The vacancy-Ca pair (V_B–Ca_B) in c-boron nitride (lowest-energy state along the hop path) was studied in hybrid DFT (HSE06) (remark: not checked against measurements), where its lowest of the three principal elastic dipole components, charge -4, Fermi level pinned to the VBM (positive = lattice dilation) equals 28.1 eV, its elastic dipole tensor, middle principal component, q = -4, E_F at VBM, positive if the defect expands the lattice equals 58.3 eV and its elastic dipole tensor, max. principal value (q = -4, E_F at VBM, > 0 for expansion) equals 65.3 eV. Within B2GP-PLYP-D3(BJ)//ωB97X-D3(BJ), the gas-phase ion-pair formation e⁻ + IrCp(CO)(NCMe) → IrCp(NCMe)⁻ + CO⁺ + e⁻ (NCMe: acetonitrile) (remark: not checked against measurements) is found to have a thermodynamic energy threshold E_thr at 0 K of 15.33 eV. Within HSE06 on r2SCAN geometries, heavily B-doped diamond (Fd-3m, doping concentration 5.5 × 10²¹ cm⁻³, 3.12% of C lattice sites) (without spin-orbit coupling, periodic arrangement of neutral dopant atoms, undoped bulk r2SCAN cell dimensions) (remark: this method missed its lab check) is found to have a hole effective mass from the plasma frequency of 0.543 mₑ and an ω_p (unscreened) of 3.75 eV. The reaction O-H* + VOCl3 → O-VOCl2* + HCl (first ligand exchange) on OH-terminated α-Al₂O₃(0001) with a bridging-OH coverage of 15.3 per nm² (cell cross-section 1.37 nm² parallel to the surface) was studied in r2SCAN+rVV10 (remark: the saddle covers only a later part of the step), where its d(H–Cl) at the TS (bond formed) equals 1.63 Å, its d(V–O) at the TS (bond formed) equals 1.70 Å, its R(O-H) in the transition-state geometry, bond broken equals 1.12 Å, its R(V-Cl) in the transition-state geometry, bond broken equals 3.11 Å and its lower bound on ν‡ (imaginary mode, absolute value) equals 110 1/cm. the aqueous cleavage of the Si-O bond of SiF-O at a corner of the cube Si8O12, whose other corners bear H (a cluster model of SiO2) by water (helped by H3PO4) (explicit solvation by 3 further H2O, 1 mol dm⁻³ etchant, by an associative mechanism) was studied in PBE0-D3(BJ)/SMD//B3LYP-D4 (remark: this method missed its lab check), where its Gibbs free energy barrier at 25 °C (largest rise from the reactants or any preceding minimum) equals 71.5 kJ/mol and its log10 of the per-bond transition state theory rate in s⁻¹ at 25 °C in 1 M etchant equals 0.3. Within r2SCAN on HSE06 geometries, the N-N pair (Nᵢ–Nᵢ) in wurtzite aluminum nitride (charge -1, spin 1/2, about C1 symmetry, nucleus: Al with 5 N at 1.90 to 2.00 Å, 1.91 Å from the atom with the most spin) (remark: the isotropic part lacks core polarization) is found to have a ²⁷Al Fermi contact coupling A_iso of 11.7 MHz and a b(²⁷Al) = (A_∥ − A_iso)/2 of 3.70 MHz. An O atom (neighbours Ga at 1.85 Å (which has 3 O), Ga at 1.89 Å (4 O), Ga at 1.90 Å (5 O); 2.15 Å from the defect) at an O vacancy holding one H (charge +1; as H on metal; the missing O was bonded to 3 Ga; nearest metals Ga at 1.7 Å, Ga at 1.9 Å, Ga at 2.4 Å, Ga at 3.6 Å and Ga at 3.8 Å) in amorphous mixed oxide of indium, gallium and zinc in the atomic proportions 1:4:1 was studied in LAK on r2SCAN geometries (remark: such values missed their lab check; a learned potential made the glass), where its ¹⁷O quadrupolar coupling constant C_Q equals 5.87 MHz and its η_Q equals 0.05. Si on Hf's site next to Ti on Hf's site in HfO2 (Pca21) (charge -3, spin 3/2, about C1 symmetry, nucleus: Ti with 7 O at 2.19 to 2.40 Å, part of the defect and with the most spin) was studied in DD-PBE0 on HSE06 geometries (remark: transition-metal guests' couplings missed their lab check; a state with opposed spins is lower; the ground state is unsure; the electron may be partly the host's own; the orbital term is left out, and may be large), where its dipolar hyperfine constant T for ⁴⁷Ti (A∥ = a_iso + 2T) equals -1.60 MHz.